{"compound": "CuCd", "space_group": "Pm-3m", "method": "PET-OMat-S (machine-learned potential)", "remark": "without LO-TO splitting", "highest-frequency Γ mode without LO–TO splitting [cm⁻¹]": 154}
{"compound": "Pb2ZrTiO6", "space_group": "I4mm", "method": "GGA-PBE", "formation energy from the elements [eV/atom]": -2.44}
{"compound": "CsVO2", "space_group": "Cmce", "method": "PBE+U", "formation energy from the elements [eV/atom]": -2.17}
{"compound": "Ta2Si", "space_group": "I4/mcm", "method": "GGA-PBEsol", "electronic density of states near the Fermi level (within about 0.2 eV) [states/eV per atom]": 0.558}
{"compound": "Nb2WTiO8", "space_group": "Pm", "system": "(001) in-plane biaxial strain of +1.6%, no out-of-plane cell relaxation", "method": "r²SCAN", "⟨d_NN⟩ [angstrom]": 2.001, "d_min(Ti–first shell) [angstrom]": 1.954, "maximum distance from Ti to its first-shell neighbors [angstrom]": 2.047}
{"compound": "AgNaO", "space_group": "P4/mmm", "method": "GGA-PBEsol", "remark": "doubtful", "electronic density of states near the Fermi level (within about 0.2 eV) [states/eV per atom]": 0.100}
{"compound": "HfZrO4", "space_group": "Pban", "system": "(100) in-plane biaxial strain of +2%, no out-of-plane cell relaxation", "method": "GGA-PBE", "strain energy [meV/atom]": 10.37, "average in-plane stress (σ_xx + σ_yy)/2 (tensile > 0) [GPa]": 7.168}
{"compound": "BaSrRu2O6", "space_group": "Imm2", "system": "(001) in-plane biaxial strain of +1%", "method": "r²SCAN", "magnetization M [μB/atom]": 0.40}
{"compound": "GaZn", "space_group": "P-6m2", "method": "PET-OMAD-S (machine-learned potential)", "remark": "doubtful: it relaxed to a cell whose proportions differ from the given one's by over 8%; without LO-TO splitting", "highest-frequency Γ mode without LO–TO splitting [cm⁻¹]": 163}
{"compound": "Cu2FeH6", "space_group": "Fm-3m", "method": "r²SCAN", "electronic density of states near the Fermi level (within about 0.2 eV) [states/eV per atom]": 0.393, "spin polarization around the Fermi energy [%]": -71.03, "largest on-site spin moment [μ_B]": 1.364}
{"compound": "LaYTa2O8", "space_group": "C2", "method": "r²SCAN", "remark": "doubtful: it includes the strain energy of another functional's geometry", "formation energy from the elements [eV/atom]": -3.56}
{"compound": "AlB2P2Sb", "space_group": "P3m1", "system": "in the AlB2P2As lattice", "method": "MACE-MPA-0 (machine-learned potential)", "Voigt–Reuss–Hill shear modulus [GPa]": 34.12, "Young's modulus E in the Hill approximation [GPa]": 96.12, "C11 [GPa]": 213.5, "C12 [GPa]": 141.2, "C13 [GPa]": 150.6, "C33 [GPa]": 282.7}
{"compound": "CdHg2Te3", "space_group": "C2", "system": "+1.5% uniaxial strain along [100], other dimensions held", "method": "PBE+D4", "calculated minimum vertical band gap [eV]": 0.601}
{"compound": "SrCaHfRuO6", "space_group": "F-43m", "method": "PET-OMat-S (machine-learned potential)", "frequency of the lowest Γ-point optical mode (negative values denote imaginary frequencies) [cm⁻¹]": -167.6}
{"compound": "PbSi2C2Sn", "space_group": "P3m1", "system": "+1.5% biaxial strain in the (0001) plane, other dimensions held", "method": "rev-vdW-DF2", "⟨d_NN⟩ [angstrom]": 2.135, "d_min(Pb–first shell) [angstrom]": 2.812, "maximum distance from Pb to its first-shell neighbors [angstrom]": 3.202}
{"compound": "tetragonal PbTiO3", "space_group": "P4mm", "method": "GW (G0W0 from PBE)", "calculated minimum vertical band gap [eV]": 3.903}